Computed values

Q: What does r2SCAN+rVV10 give for NaCaV2Se4 in P2/m (element: Na)?
A: The mean binding energy of sodium in the compound is 1.97 eV atom⁻¹, the average voltage for full Na extraction is 1.97 V, the relative volume increase over the lattice with all sodium extracted is 6.8 %, the energy above the convex hull of competing phases for the host emptied of all sodium is 76 meV atom⁻¹ and the binding energy averaged over the Na atoms is 1.97 eV.

Q: What does r2SCAN+U give for F4 Na2 Ni1 in P21/c, monoclinic (element: Na)?
A: The mean binding energy of sodium in the compound is 5.96 eV atom⁻¹, the average voltage for full Na extraction is 5.96 V, the relative volume increase over the lattice with all sodium extracted is 52.7 %, the energy above the convex hull of competing phases for the host emptied of all sodium is 96 meV atom⁻¹ and the theoretical specific energy as a cathode material for sodium batteries is 1770 Wh/kg.

Q: What does DFT (r2SCAN) give for Na9Sr3Ni3MoF24 in P1 (element: Na)?
A: The mean binding energy of sodium in the compound is 4.31 eV atom⁻¹, the average voltage for full Na extraction is 4.31 V, the relative volume increase over the lattice with all sodium extracted is 19.3 %, the energy above the convex hull of competing phases for the host emptied of all sodium is 45 meV atom⁻¹ and the theoretical specific energy as a cathode material for sodium batteries is 868 Wh/kg.

Task: estimate the DFT (r2SCAN) result for F2 Mn1 Na2 O4 S1 in C2/c, monoclinic (element: Na).
Answer: mean binding energy of sodium in the compound 3.91 eV atom⁻¹, average voltage for full Na extraction 3.91 V, relative volume increase over the lattice with all sodium extracted 7.8 %, energy above the convex hull of competing phases for the host emptied of all sodium 24 meV atom⁻¹ and theoretical specific energy as a cathode material for sodium batteries 891 Wh/kg